| compound | symmetry | system | theory | remark | formation energy [eV/atom] |
|---|---|---|---|---|---|
| Pr10Mn3Sb3 | P-62m | - | PBE | - | -0.27 |
| HfZr2Si3C6 | P31m | - | SCAN | doubtful: it includes the strain energy of another functional's geometry | -0.14 |
| Ba3ZrNb2O9 | No. 65 | - | PBE | - | -3.19 |
| NiSbS4 | No. 10 | - | PBEsol | - | -0.20 |
| HfNbO4 | No. 166 | - | r2SCAN | doubtful: it includes the strain energy of another functional's geometry | -3.11 |
| Ta2VW3 | No. 65 | - | rev-vdW-DF2 | doubtful: it includes the strain energy of another functional's geometry | -0.06 |
| Cd3SeTe2 | No. 8 | Cm order with 39% unlike pairs | PET-OMAD-S (machine-learned potential) | - | -0.43 |
| CoNi2Al3 | No. 10 | - | LAK | doubtful: it includes the strain energy of another functional's geometry | -0.52 |